Simulation summary

formula & space group & method & result \\
\hline
PtK3H5 & P4/mbm & DFT (r2SCAN) & bulk modulus 20 GPa \\
SrNi2Sn2O7 & I4/mmm & r2SCAN+U & electron effective mass m* 0.31 m0 \\